Simulation summary

Within hybrid DFT (HSE06), NaPuCO5 [P63/mmc] is found to have a calculated Eg of 4.4 eV.

tetragonal Sr2PtCoSi2 [P-4m2] ((001) plane strained biaxially by -1.6%) was studied in SCAN, where its calculated Eg equals 0.0 eV.

Within DFT (PBEsol), FeB-type manganese monoboride (parallel magnetic moments) is found to have a calculated Eg of 0.0 eV. In the lab, MnB (Pnma) shows a band gap of 0 eV (a metal, no gap).

monoclinic C5H6O2 [P2_1/c] (under an applied pressure of 4.5 GPa) was studied in B1WC, where its calculated Eg equals 3.7 eV.

monoclinic manganese(II) pyroarsenate (Mn2As2O7) [C2/m] (treated as non-magnetic) was studied in rSCAN, where its calculated Eg equals 0.0 eV.

Within HSE06+D3, monoclinic C6H2F4O2 [P2_1/c] (under an applied pressure of 1.5 GPa) is found to have a calculated Eg of 4.3 eV.

tetragonal Au2GaAsSe4 [I-4] (using the Ag2GaAsSe4 cell parameters) was studied in PBE0-1/3, where its calculated Eg equals 2.0 eV.

monoclinic Ti5Rh [C2/m] ([001], [010] shear strain component = +3.38%) was studied in vdW-DF3-opt1, where its calculated Eg equals 0.0 eV.